First-principles data

## orthorhombic AuSn4(010)/B1 NaI(100) junction
r2SCAN+rVV10 results
remark: this method failed a lab check: work of separation
work of separation: 0.32 J m⁻²

## hexagonal AlB2(10-11) contact to cubic SrCl2(111)
r2SCAN+rVV10 with HSE06 band edges results
remark: this method failed a lab check: a barrier's change between two metals on one substrate
n-type Schottky barrier height: 2.63 eV
p-type Schottky barrier height: 4.01 eV

## cubic AlAs(110)/hexagonal MoSe2(0001) junction
r2SCAN+rVV10 results
work of separation: 0.24 J m⁻²
shortest interatomic distance across the interface: 3.45 Å
interfacial dipole shift: -0.07 eV

## O as an interstitial at the interface of CoSi2(001) on Si0.5Ge0.5(001), 1.62×10¹⁴ per cm²
HSE06 results
remark: an idealized interface; the same calculation in r2SCAN failed its lab check
Φ_Bn: 0.65 eV
φ_B,p: 0.28 eV

## Pbcn V2C(110) on P6/mmm TiB2(10-11)
r2SCAN+rVV10 results
work of separation: 4.90 J m⁻²
shortest interatomic distance across the interface: 2.08 Å
work function difference (film minus the substrate): -0.79 eV

## W-for-Ni substitution at the NiSi/Si interface, NiSi(100) ∥ Si(111), 1.3×10¹⁴ atoms/cm²
HSE06 results
remark: the contact is strongly strained; an idealized interface; the same calculation in r2SCAN failed its lab check
total energy with the impurity replacing Ni in the fourth atomic layer of NiSi minus that with it at the main interface site: 0.00 eV
energy at the Ni site in bulk NiSi relative to the main interface site: 0.84 eV

## tetragonal MoO2(100)/tetragonal FeF2(101) junction
r2SCAN+rVV10 results
shortest interatomic distance across the interface: 1.88 Å
interfacial dipole shift: 1.93 eV

## Pnma MoO3(100) on F-43m AlSb(110)
r2SCAN+rVV10 with HSE06 band edges results
VBO (film − the substrate): -2.09 eV
CBO (film − the substrate): -0.44 eV

## trigonal Ag2BaS2(0001)/rhombohedral SnSb2Te4(0001) junction
r2SCAN+rVV10 results
work of separation: 0.54 J m⁻²
shortest interatomic distance across the interface: 2.84 Å
interfacial dipole shift: 0.46 eV

## InAs covered by amorphous Y0.7Ga0.3O1.5
r2SCAN with hybrid band edges results
remark: a learned potential made the glass; this method failed its lab check
conduction-edge offset (barrier for electrons): 2.841 eV
valence-edge offset (barrier for holes): 2.455 eV

## amorphous Al2O3 with a crystalline Mo3TiN4 overlayer, interfacial oxygen 7 nm⁻²
r2SCAN results
remark: a learned potential made the glass; this method failed its lab check
EWF: 6.028 eV

## 1L GaS supported on Ti(0001)
r2SCAN+rVV10 results
remark: the sheet didn't stay whole
unrelaxed W_sep: 6.828 J m⁻²
interfacial spacing: 1.699 Å
contact work function: 4.543 eV
vacuum-level shift ΔE_vac upon sheet adsorption: 0.710 eV